compound & system & theory & remark & result \\
\hline
initially bare Si(100), with buckled dimers (p(2×2)), then modified (added HF: 0.8 per nm²) & recoil ejection of F from the surface, kick along the outward normal to the F atom, which has 1 F-Si bond to the surface and is outermost, 1.18 nm² cell at 0 K, one trajectory after a recoil of 6.822 eV & r2SCAN molecular dynamics & - & atomic-sphere-projected spin magnetic moment of the fluorine at 6.76 fs into the trajectory 0.00 μB; atomic-sphere-projected spin magnetic moment of the fluorine at 14.83 fs into the trajectory 0.00 μB; atomic-sphere-projected spin magnetic moment of the fluorine at 23.83 fs into the trajectory 0.00 μB; atomic-sphere-projected spin magnetic moment of the fluorine at 35.83 fs into the trajectory 0.42 μB; atomic-sphere-projected spin magnetic moment of the fluorine at 49.33 fs into the trajectory 0.48 μB \\
initially bare W(110), then modified (added F: 4.7 per nm²) & recoil ejection of F from the surface, kick along the outward normal to the F atom, which has 2 F-W bonds to the surface and is outermost, 0.85 nm² cell at 0 K, one trajectory after a recoil of 5.708 eV & r2SCAN molecular dynamics & may be off, as the trajectory didn't conserve energy well & atomic-sphere-projected spin magnetic moment of the fluorine at 7.31 fs into the trajectory 0.00 μB; atomic-sphere-projected spin magnetic moment of the fluorine at 15.82 fs into the trajectory 0.00 μB; atomic-sphere-projected spin magnetic moment of the fluorine at 24.42 fs into the trajectory 0.00 μB; atomic-sphere-projected spin magnetic moment of the fluorine at 37.1 fs into the trajectory 0.00 μB; atomic-sphere-projected spin magnetic moment of the fluorine at 52.54 fs into the trajectory 0.45 μB; atomic-sphere-projected spin magnetic moment of the fluorine at 67.38 fs into the trajectory 0.49 μB \\
fluorinated α-Al2O3(1-102), with 8.2 terminal F and 8.2 bridging F per nm² & recoil ejection of F from the surface, single recoil event of 8.636 eV, F knocked outward at 0° to the surface normal, starting 0.01 Å below the highest atom, 1 F-Al bond to the substrate, 1.22 nm² supercell at 0 K & r2SCAN molecular dynamics & - & atomic-sphere-projected spin magnetic moment of the fluorine at 6 fs into the trajectory 0.00 μB; atomic-sphere-projected spin magnetic moment of the fluorine at 13.19 fs into the trajectory 0.00 μB; atomic-sphere-projected spin magnetic moment of the fluorine at 20.64 fs into the trajectory 0.00 μB; atomic-sphere-projected spin magnetic moment of the fluorine at 32 fs into the trajectory 0.56 μB; atomic-sphere-projected spin magnetic moment of the fluorine at 46.33 fs into the trajectory 0.70 μB; atomic-sphere-projected spin magnetic moment of the fluorine at 63.42 fs into the trajectory 0.78 μB \\